{"formula": "SrHgCd", "sg": "P63/mmc", "xc": "r2SCAN", "density [g/cm³]": 7.67, "decomposition energy (negative if stable) [meV atom⁻¹]": -5, "atomisation energy per atom [eV/atom]": 1.58, "DOS at E_F [per eV per atom]": 0.61}
{"formula": "ThNiSn", "sg": "#62", "case": "non-spin-polarized", "xc": "r2SCAN", "density [g/cm³]": 10.34, "atomisation energy per atom [eV/atom]": 5.21, "DOS at E_F [per eV per atom]": 0.363}
{"formula": "Rb₂MnICl₃", "sg": "#107", "xc": "r2SCAN+U", "density [g/cm³]": 3.34, "decomposition energy (negative if stable) [meV atom⁻¹]": 7}
{"formula": "Sr₂Cu(PO₄)₂", "sg": "#12", "xc": "r2SCAN", "density [g/cm³]": 3.85, "atomisation energy per atom [eV/atom]": 5.53}
{"formula": "RbLiTe", "sg": "#129", "xc": "r2SCAN+rVV10", "density [g/cm³]": 3.83, "decomposition energy (negative if stable) [meV atom⁻¹]": -65, "atomisation energy per atom [eV/atom]": 2.90}
{"formula": "Lu2Os2Rh3B4", "sg": "Fmmm", "xc": "r2SCAN", "density [g/cm³]": 12.19, "decomposition energy (negative if stable) [meV atom⁻¹]": 38, "atomisation energy per atom [eV/atom]": 6.67, "DOS at E_F [per eV per atom]": 0.38}
{"formula": "Na₂SrAs₂", "sg": "#139", "xc": "HSEsol", "density [g/cm³]": 3.79}
{"formula": "Na₁₁Pd₂Au₇", "sg": "#8", "xc": "r2SCAN", "density [g/cm³]": 7.28, "atomisation energy per atom [eV/atom]": 2.49, "DOS at E_F [per eV per atom]": 0.262}
{"formula": "ScAlGe", "sg": "#63", "xc": "r2SCAN", "density [g/cm³]": 4.48, "decomposition energy (negative if stable) [meV atom⁻¹]": -25, "atomisation energy per atom [eV/atom]": 4.47, "DOS at E_F [per eV per atom]": 0.31}
{"formula": "K₂PtTe₂", "sg": "#71", "xc": "r2SCAN", "density [g/cm³]": 5.37, "decomposition energy (negative if stable) [meV atom⁻¹]": -45, "atomisation energy per atom [eV/atom]": 3.35}
{"formula": "YMgGa", "sg": "#129", "xc": "PBE", "density [g/cm³]": 4.37, "decomposition energy (negative if stable) [meV atom⁻¹]": 78, "atomisation energy per atom [eV/atom]": 3.21, "DOS at E_F [per eV per atom]": 0.62}
{"formula": "ZrTaW", "sg": "Imma", "xc": "PBE", "density [g/cm³]": 12.95, "atomisation energy per atom [eV/atom]": 7.65, "DOS at E_F [per eV per atom]": 1.18}
{"formula": "RhSiB", "sg": "F-43m", "xc": "r2SCAN", "density [g/cm³]": 6.17, "atomisation energy per atom [eV/atom]": 5.26, "DOS at E_F [per eV per atom]": 0.49}
{"formula": "cubic elpasolite cesium sodium yttrium fluoride", "xc": "r2SCAN", "density [g/cm³]": 4.44, "decomposition energy (negative if stable) [meV atom⁻¹]": -29, "atomisation energy per atom [eV/atom]": 4.79}
{"formula": "sodium gallate (NaGaO₂)", "sg": "#122", "xc": "r2SCAN+rVV10", "density [g/cm³]": 4.10, "decomposition energy (negative if stable) [meV atom⁻¹]": 15, "atomisation energy per atom [eV/atom]": 4.55, "observed": "NaGaO2 (β-NaFeO2 type, Pna21): density 3.91 g/cm³"}
{"formula": "Sc₃RuC₄", "sg": "#12", "xc": "PBE", "density [g/cm³]": 5.07, "decomposition energy (negative if stable) [meV atom⁻¹]": -98, "atomisation energy per atom [eV/atom]": 6.80, "DOS at E_F [per eV per atom]": 0.27}
{"formula": "NaIn₂AlF₆", "sg": "#225", "xc": "PBE", "density [g/cm³]": 4.32, "decomposition energy (negative if stable) [meV atom⁻¹]": 16, "atomisation energy per atom [eV/atom]": 4.25}
{"formula": "RbTaN2", "sg": "R-3m", "xc": "r2SCAN", "density [g/cm³]": 8.39, "decomposition energy (negative if stable) [meV atom⁻¹]": 193, "atomisation energy per atom [eV/atom]": 5.46}
{"formula": "Sm₂Bi", "sg": "#62", "xc": "r2SCAN", "density [g/cm³]": 8.92, "decomposition energy (negative if stable) [meV atom⁻¹]": 55, "DOS at E_F [per eV per atom]": 0.46}
{"formula": "RuRh₂PtAl₄", "sg": "#123", "xc": "r2SCAN", "density [g/cm³]": 9.42, "atomisation energy per atom [eV/atom]": 5.73, "DOS at E_F [per eV per atom]": 0.259}
{"formula": "Be₆Ti₅N₉", "sg": "#166", "xc": "r2SCAN", "density [g/cm³]": 4.26, "decomposition energy (negative if stable) [meV atom⁻¹]": 47, "atomisation energy per atom [eV/atom]": 6.00, "DOS at E_F [per eV per atom]": 0.23}
{"formula": "Fe₁₃Pt₃", "sg": "#221", "xc": "r2SCAN", "density [g/cm³]": 10.74, "decomposition energy (negative if stable) [meV atom⁻¹]": 9, "atomisation energy per atom [eV/atom]": 5.02, "DOS at E_F [per eV per atom]": 0.46}
{"formula": "RuAl2", "sg": "Fddd", "xc": "r2SCAN", "density [g/cm³]": 6.24, "atomisation energy per atom [eV/atom]": 5.26, "observed": "density 6.206 g/cm³ (X-ray)"}
{"formula": "SrAcVTcO6", "sg": "P21/m", "xc": "r2SCAN", "density [g/cm³]": 7.46, "atomisation energy per atom [eV/atom]": 6.20}